Simulation summary

p(2×2) asymmetric-dimer phase of clean Si0.5Ge0.5(100), Si atom (in C4H12NSi; bonded to 2 C and N, and to Ge of the surface) of reacted SiMe2(NMe2)2 (split into C4H12NSi (on Ge and Si) and C2H6N (on Si)), surface coverage 0.82 nm⁻² by r2SCAN ΔSCF on r2SCAN+rVV10 geometries (remark: its lab check passed, but had no case like this; one random arrangement of the alloy; other products may be lower) => Si 2p3/2 XPS binding energy referred to the vacuum level of the surface before adsorption and calibrated to a single measured peak 106.07 eV, ΔBE(Si 2p3/2) vs. the substrate peak 1.86 eV, Si 2p3/2 XPS shift due to initial-state effects, measured from the substrate's own peak 1.04 eV, screening component of the substrate-referenced silicon 2p3/2 binding-energy shift 0.82 eV
glassy Si4O5N2, reaction Si-O + H2O → Si-OH + H-O of one molecule with one Si-O bond, at one 1.67 Å bond selected for a low product energy, attacked Si coordinated by 3 O and 1 N, leaving O by 2 Si, Si–O–Si angle 91° by r2SCAN on r2SCAN+rVV10 geometries (remark: the same calculation in r2SCAN+rVV10 missed its lab check on reaction energies; a learned potential made the glass) => E(product) − E(empty glass) − E(free molecule) -0.97 eV
monoanion [Fe(C6H5O7)(OH)(H2O)2]⁻ in water solution, octahedral, sextet, ligand bound by 1 alcohol O and 2 carboxyl O, protonated at carboxyl O; ligand, in any protonation state: citrate by ωB97M-V/SMD//B3LYP-D4 with 12 explicit outer waters => Σq_IAO(outer H2O) -0.17 e
pseudomorphic Pt film on Al(100) by r2SCAN+rVV10 => lattice mismatch strain with respect to the film's own fcc (100) (positive for a film in tension) 1.6 %
O vacancy with added 2 F near the interface of HfO2/SiO2 on Si0.75Ge0.25(001) strained to Si, a-SiO2 region, distance d = 0.1 Å from interface 1, SiO2 on the top Si0.75Ge0.25(001) face by DFT-HSE06 (remark: one site in one model) => net spin moment, q = 0 0.00 Bohr magnetons
hydroxyl-terminated MgO(111) slab (13.1 bridging OH/nm²) that has adsorbed 2.2 HF/nm², 0.92 nm² supercell by HSE06//r2SCAN+rVV10 (remark: a rebuilt layer, which a real surface needn't reach) => valence-band maximum (VBM) of the upper half-slab on the absolute vacuum scale -5.83 eV, CBM of the slab's upper half vs. vacuum -1.04 eV
IrO(EtCp) adsorbed on Ir(111) by rev-vdW-DF2 => shortest Ir_ads–Ir_surf distance 2.47 Å, smallest bond length between C of the adsorbate and Ir of the surface 2.13 Å, d_max(C-C) within the adsorbate 1.53 Å, Ir–C bond length in the adsorbate 2.08 Å, Ir–O bond length in the adsorbate 1.73 Å
adlayer of CH3O on the Si-terminated (10-12) surface of TaSi2, supercell area of 1.53 nm² by r2SCAN+rVV10//rev-vdW-DF2 (remark: not checked against measurements) => mean energy of formation per adspecies at a surface density of 0.7 nm⁻², relative to CH4(g), H2O(g) and H2(g) -0.22 eV, mean energy of formation per adspecies at a surface density of 2.6 nm⁻², relative to CH4(g), H2O(g) and H2(g) -0.12 eV, mean energy of formation per adspecies at a surface density of 3.9 nm⁻², relative to CH4(g), H2O(g) and H2(g) -0.07 eV, mean energy of formation per adspecies at a surface density of 5.2 nm⁻², relative to CH4(g), H2O(g) and H2(g) -0.04 eV, mean energy of formation per adspecies at a surface density of 6.5 nm⁻², relative to CH4(g), H2O(g) and H2(g) 0.01 eV
aqueous conversion of [WO3(C6H4O2)(H2O)]²⁻ (distorted octahedral, singlet, ligand bound by 2 phenolic O) to [WO3(C6H4O2)]²⁻ (trigonal bipyramidal, singlet, ligand bound by 2 phenolic O), balanced by liquid water; ligand, in any protonation state: catecholate by ωB97M-V/SMD//B3LYP-D4 with no outer waters (remark: not checked against measurements) => standard ΔG at 25 °C -8.4 kJ mol⁻¹
W(110)/a-SiO2/W(110) stack with 1.8 × 10¹⁴ cm⁻² of additional O, at interface 1 by DFT-r2SCAN (remark: one small model of the interface; the same calculation in HSE06 failed its lab check on electron barriers) => hole barrier Φ_h (E_F to oxide VBM) 3.85 eV
clean C54-TiSi2(001), C atom (in C2H6N; bonded to 3 H and N; one of 6 alike) of reacted Sn(NMe2)4 (split into C2H6NSn (on Si and Ti), 2 × C2H6N (on Ti) and C2H6N (on Si)), surface coverage 0.64 nm⁻² by PBEsol ΔSCF on r2SCAN+rVV10 geometries (remark: not checked against measurements; the thin slab distorts; the surface is metastable, as it has a lower form; other products may be lower) => ΔBE(C 1s) relative to C bound to 3 H and N in TDMASn vapor after adding the pre-adsorption work function φ -1.66 eV
InGaZnO4 (amorphous, low density, 5.24 g/cm³), O atom (neighbours Ga at 1.92 Å (which has 4 O), Zn at 1.98 Å (4 O), Zn at 2.04 Å (4 O), In at 2.24 Å (4 O); 3.11 Å from the defect) at an O vacancy (charge +1; the missing O was bonded to 1 In, 1 Ga and 1 Zn; nearest metals In at 2.3 Å, Zn at 2.6 Å, Zn at 2.8 Å, Ga at 2.9 Å and In at 3.1 Å) by HSE06 on r2SCAN geometries (remark: a learned potential made the glass; it may ionize in a larger cell; this form is never the stable one in HSE06) => s contribution to the local spin moment in the PAW sphere 0.015 electrons, p-projected spin density integrated over the atomic PAW sphere 0.052 electrons
a-Si3N4 slab terminated by NH2 (4.3 nm⁻²) and NH (4.3 nm⁻²), 1,3-dimethylimidazol-2-ylidene adsorbed, surface cell area 1.16 nm² by r2SCAN+rVV10 (remark: one patch of a glass that a learned potential made; the slab has a lower form) => shortest adsorbate–surface C–H distance (C of the adsorbate, H of the surface) 2.24 Å, net molecular charge in the adsorbed state (Bader partitioning) 0.03 e
reaction Ru(PF3)5(g) + 15/2 H2(g) + 5 NH3(g) → Ru(s) + 5/2 N2(g) + 5 PH3(g) + 15 HF(g) by rev-vdW-DF2 (remark: this method missed its lab check, putting depositions too far uphill) => electronic energy of reaction 13.52 eV, free energy change of the reaction at 200 °C, 1 bar of each gas 5.82 eV, free energy change of the reaction at 300 °C, 1 bar of each gas 4.34 eV, free energy change of the reaction at 400 °C, 1 bar of each gas 2.87 eV
SiOCH model surface of methylated a-SiO2 (2.8 Si-CH3/nm², 1.4 OH/nm²), reaction O-H* + Ta(NMe2)5 → O-Ta(NMe2)4* + HNMe2 (Ta(NMe2)5 = pentakis(dimethylamido)tantalum) at a full inhibitor layer of acetic acid (bound by AcOH + OH* → C2H3O2* + H2O; 0.7 per nm²), surface cell area 1.45 nm² by r2SCAN+rVV10 (remark: not checked against measurements; one patch of a glass that a learned potential made; the slab may have a lower form) => saddle-point energy relative to the isolated reactants 0.30 eV, ΔE‡ (from the adsorbed state) 0.94 eV, inhibitor-induced shift in transition-state energy (inhibited minus uninhibited surface, each at its best site) 1.18 eV, E(adsorbed products) − E(separated reactants) -1.06 eV, net reaction energy with reactants and products at infinite separation -0.75 eV
CH2CO adsorbed on Mo(110) by optB88-vdW//rev-vdW-DF2 (remark: the same calculation in rev-vdW-DF2 missed its lab check) => ΔE_ads (negative for stable adsorption) -2.79 eV, E_form (ref. CH4(g), H2O(g), H2(g)) 0.99 eV
a-Al2O3 on a-InGaZnO4, Al atom (bonded to 3 O at 1.77 to 2.01 Å; 1.6 Å from the defect's centre; 3.7 Å into the amorphous Al2O3 from the interface) at an O vacancy (charge 0; 5.1 Å into the amorphous Al2O3 from the interface) in a stack by HSE06 ΔSCF (remark: atoms' shifts narrowly missed their lab check; one small model of the interface; the frozen core made Al's shifts 12% off in test molecules) => Al 2p BE shift (reference: mean peak position inside the amorphous Al2O3, defect absent) -0.83 eV
dissociation step *RhCl(CO)2 → *RhCl(CO) + *CO on B/Rh(111) with 23.8 B atoms per nm² already on the surface, supercell area of 1.01 nm² by r2SCAN+rVV10//rev-vdW-DF2 (remark: the same calculation in rev-vdW-DF2 missed its lab check on clean surfaces' barriers; the layer has a lower arrangement that the search missed; the barrier may be too high, as the path starts above the reactants' lowest state; the surface itself rearranges; the layer rearranges into a lower form than its reference; the slab's lower magnetic state isn't used) => apparent activation barrier, referenced to the gas-phase reactant -3.51 eV, ΔE_TS relative to the clean surface (gas-phase reference for both) 0.32 eV
gas-phase DI channel e⁻ + MoOClI → 2e⁻ + MoOCl⁺ + I by CCSD(T)//ωB97X-D3(BJ) (remark: not checked against measurements; some of this molecule's thresholds have a large triples correction) => thermochemical threshold at 0 K 11.37 eV
Co (0001), bare, reaction MoO2Br2 → MoO2Br* + Br*, surface cell area 0.84 nm² by optB88-vdW//r2SCAN+rVV10 (remark: r2SCAN+rVV10 missed its lab check on barriers; the adsorbed molecule has a nearly broken bond) => ΔE‡ (from the adsorbed state) -0.14 eV
diamond-cubic Ge (space group Fd-3m), Ir on Ge's site, net spin 1 μB at charge 0 and 0 μB at charge -1 by HISS (remark: the spin is unsure; this method missed its lab check) => trap level E_t − E_v (-/0) 0.63 eV, trap depth E_c − E_t (-/0) 0.43 eV
amorphous gallium-zinc oxide (5:1 Ga:Zn), Zn atom (bonded to 4 O; 3.17 Å from the defect) at an O vacancy holding one H (charge +1; as H on metal; the missing O was bonded to 3 Ga; nearest metals Ga at 1.7 Å, Ga at 1.8 Å, Ga at 2.2 Å, Ga at 3.5 Å and Ga at 3.5 Å) by DFT-r2SCAN (remark: such values missed their lab check; a learned potential made the glass) => ⁶⁷Zn quadrupolar coupling constant C_Q 43.9 MHz, η_Q 0.08
polar orthorhombic (Pca21) Hf0.5Zr0.5O2 with Ba on 3.12% of the cation sites and compensating vacancies on 1.56% of the O sites, (111) film at +2% biaxial strain, one quasi-random Zr16Hf15BaO63 cell, single domain, axis 1 the long one and 3 along the polarization as counted from fluorite by DFT (LDA) (remark: not checked against measurements) => effective piezoelectric coefficient d33,f of a clamped film along the film normal -0.99 pm/V
organosilicate glass (SiCOH) with CH3/Si = 1 (Si22C22O33H66 model), reaction Si-CH3 + NH3 → Si-NH2 + CH4 of one molecule with one Si-CH3 bond, 1.84 Å bond selected for a low-energy activated complex, first shell of 3 O and 1 C for the attacked Si, 3 H and 1 Si for the leaving C, Si–C–neighbor angles 110°, 111°, 113° by transition-state theory on r2SCAN+rVV10 (remark: not checked against measurements; the glass is a bond-switching model; no tunnelling or back reaction) => log₁₀(k_0/s⁻¹) at 900 °C, with the zero-point term absorbed into the prefactor k_0 12.5